Calculated properties

| Crystal | Case | Functional | Interatomic distance d_Si–O from the defect Si, averaged over 4 adjacent O atoms [Å] |
|---|---|---|---|
| ZnO (zinc oxide) | nearest-neighbor Si_Zn–Sn_Zn pair, charge state +2, Cs symmetry | RPBE at r2SCAN's lattice | 1.660 |